With optB88-vdW//rev-vdW-DF2, we obtain for H2* → 2 H* on Ru(10-15) with 2.4 nm⁻² of preadsorbed Me-amd (1.69 nm² cell, Me-amd: N,N'-dimethylacetamidinate) (remark: the same calculation in rev-vdW-DF2 missed its lab check on clean surfaces' barriers; the clean surface's cell may differ in width) an energy of the transition state less that on the clean surface, both relative to the gas of 0.48 eV.

Calculations on the reaction Rh(C2H4)2(Cp)* → Rh(C2H4)2* + (Cp)* on Rh(111) precovered with 1.9 (Cp) per nm² (1.57 nm² cell) with r2SCAN+rVV10//rev-vdW-DF2 (remark: the same calculation in rev-vdW-DF2 missed its lab check on clean surfaces' barriers; the energy of spin polarization is rev-vdW-DF2's; the clean surface's value is doubtful; only an estimate, as no saddle converged; the slab's lower magnetic state isn't used) yield an energy of the transition state less that on the clean surface, both relative to the gas of 0.74 eV.

With rev-vdW-DF2, we obtain for the reaction H2* → 2 H* on Ir(211) precovered with 2.2 acac per nm² (1.82 nm² cell, acac: acetylacetonate) (remark: this method missed its lab check on clean surfaces' barriers; the saddle is mainly another motion than the bond's breaking; the clean surface's value is doubtful; the clean surface's cell may differ in width) an energy of the transition state less that on the clean surface, both relative to the gas of 0.05 eV.

Calculations on the dissociation of adsorbed CH3CH2OH into adsorbed CH3CH2O and H on Mo(110) with 1.7 preadsorbed ethylbenzene molecules per nm² (1.75 nm² cell, PhEt: ethylbenzene) with rev-vdW-DF2 (remark: this method missed its lab check on clean surfaces' barriers; the search may have missed a lower arrangement of the layer; the clean surface's cell may differ in width) yield an energy of the transition state less that on the clean surface, both relative to the gas of 0.11 eV.